{"formula": "clean monoclinic HfO2(-111) slab", "case": "F atom (bonded to 2 Hf of the surface) of the adsorbed product of the step MoF6 → MoF5* + F*, adsorbed at a surface density of 0.76 × 10¹⁴ per cm²", "xc": "r2SCAN on r2SCAN+rVV10 geometries", "remark": "the product may have lower forms", "initial-state Bader charge of F (no core hole) [e]": -0.75, "Bader charge on core-ionised F, counting the hole's positive charge [e]": -0.01, "Bader electron gain ΔN of the adsorbate in response to core ionization (overestimates the transferred charge)": 0.15}